## CH4N2Se in Pmc21, +1.8% shear strain between [100] and [001]
rVV10 results
calculated band gap: 2.60 eV

## rhombohedral Ge2Hf2NiPt in R3m, no. 160
DFT (PBEsol) results
elastic constant C13: 104.0 GPa
elastic constant C33: 279.0 GPa
elastic constant C44: 72.54 GPa
Poisson's ratio (Hill average): 0.299
longitudinal speed of sound in a polycrystal: 4.677 km/s
transverse speed of sound in a polycrystal: 2.504 km/s

## AgMnTe2 in Cm
DFT (PBEsol) results
magnetic moment: 0.00 μB/atom

## Sc2Zn5Hg in Amm2, on the lattice of Sc2Zn5In
DFT (r2SCAN) results
mean distance to the nearest neighbour: 2.757 Å
mean distance from the Hg site to its 12 nearest neighbours: 2.929 Å

## monoclinic AuW2 in C2/m, no. 12
HISS results
density of states within about 0.2 eV of the Fermi level: 0.470 states/eV per atom

## monoclinic In4S3Zn in P2/c, no. 13
DFT (PBEsol) results
formation energy: -0.31 eV/atom

## tetragonal FePd8 in I4/mmm, no. 139
SevenNet-l3i5 (machine-learned potential) results
elastic constant C44: 93.61 GPa
Poisson's ratio (Hill average): 0.330
longitudinal speed of sound in a polycrystal: 4.586 km/s
transverse speed of sound in a polycrystal: 2.310 km/s
elastic Debye temperature: 313.4 K

## Cu3ScAl2Se6 in C2
GAM results
electron effective mass: 0.86 m_e

## monoclinic ordered Rb1.5Na0.5AuSb in Pm, no. 6, using the K3NaAu2Sb2 cell parameters
DFT (PBEsol) results
elastic Debye temperature: 131.5 K

## rhombohedral CdCrF6 in R-3, no. 148, using the CdMoF6 cell parameters
DFT (PBEsol) results
magnetic moment: 0.25 μB/atom

## orthorhombic AgMgRbTe2 in Cmme, no. 67
PET-MAD-S 1.6 (machine-learned potential) results
remark: without LO-TO splitting
highest zone-center phonon: 291 cm-1

## Sc5GaN6 in C2/m, +3% biaxial strain in the (001) plane, other dimensions held
GW (G₀W₀@PBEsol) results
calculated band gap: 1.50 eV

## orthorhombic SSeSn in Pmc21, no. 26
r²SCAN+D3(BJ) results
volume: 24.7 Å³/atom

## monoclinic ordered PdSe0.5S1.5 in P21, no. 4
rVV10 results
remark: without LO-TO splitting
highest zone-center phonon: 430 cm-1

## cubic In2OY6 in Fm-3m, no. 225
DFT (r2SCAN) results
density of states within about 0.2 eV of the Fermi level: 0.929 states/eV per atom
shear modulus (Hill average): 34.38 GPa
Young's modulus (Hill average): 87.61 GPa
elastic constant C11: 100.0 GPa
elastic constant C12: 47.02 GPa
elastic constant C44: 40.90 GPa

## rutile tin dioxide
DFT (PBEsol) results
density: 6.844 g/cm³
mean distance to the nearest neighbour: 2.067 Å
lattice constant a: 4.771 Å
lattice constant c: 3.213 Å
shortest distance from Sn to another atom: 2.067 Å
observed: density 6.992 g/cm³ (cassiterite, X-ray density), a = 4.737, c = 3.185 Å (tetragonal)

## monoclinic ordered In0.75Ga0.25P0.25As0.75 in Cm, no. 8
HSEsol results
calculated smallest direct gap: 0.539 eV

## tetragonal Al2CdMn in I4/mmm, no. 139
MS-B86bl results
calculated band gap: 0.00 eV

## tetragonal MgMoZr2 in P4/mmm, no. 123, +0.75% uniaxial strain parallel to [001]
SOGGA11 results
remark: doubtful: it relaxed to a cell whose proportions differ from the given one's by over 8%
density of states within about 0.2 eV of the Fermi level: 1.051 states/eV per atom
mean Fermi velocity: 2.643 10⁵ m/s
energy relative to the unstrained cell: 0.056 meV/atom
uniaxial stress, positive in tension: 0.131 GPa

## trigonal ordered Mg0.125Cd0.5Zn0.375S in P3m1, no. 156
SCAN results
remark: doubtful: it includes the strain energy of another functional's geometry
formation energy: -0.92 eV/atom

## tetragonal Fe2GeNi9 in P4/mmm, no. 123
PBEsol+SOC results
calculated band gap: 0.00 eV

## hexagonal AgAl2CuO4 in P-6m2, no. 187
hybrid DFT (HSE06) results
calculated band gap: 2.48 eV

## orthorhombic CrHf2N4Ti in Pmm2, no. 25, +1.6% (100) biaxial strain
DFT (PBEsol) results
volume: 10.5 Å³/atom

## monoclinic PbSn5Te6 in C2/m, no. 12
DFT (r2SCAN) results
volume: 32.8 Å³/atom

## tetragonal CaCoGe2Ni in I-4m2, no. 119
PET-OMat-S (machine-learned potential) results
volume: 16.6 Å³/atom

## cubic FeIrMgSn in F-43m, no. 216
PBEsol+DMFT results
largest lasting moment of a d shell in the paramagnet: 1.367 μB
largest instantaneous moment of a d shell: 2.068 μB
mass enhancement of the quasiparticles: 2.362

## Y6Ga2CN in P4/mmm
hybrid DFT (HSE06) results
remark: doubtful: it includes the strain energy of another functional's geometry
formation energy: -0.89 eV/atom

## monoclinic BiSTe in C2/m, no. 12, -2% (001) biaxial strain
DFT (PBEsol) results
longest distance from S to its first shell of neighbours: 2.961 Å
strain normal to the (001) plane: 0.262 %

## tetragonal Al4Co5NiTa2 in I4/mmm, no. 139
PET-OMat-S (machine-learned potential) results
volume: 12.5 Å³/atom

## tetragonal CsNa2NbO4 in I-42m, no. 121
WC results
electron effective mass: 0.62 m_e

## rhombohedral GdKSSe in R3m, no. 160
DFT (PBEsol) results
lowest optical phonon at the zone centre (negative if imaginary): 96.00 cm⁻¹

## tetragonal Al2WZn in I-4m2, no. 119
DFT (PBEsol) results
formation energy: -0.09 eV/atom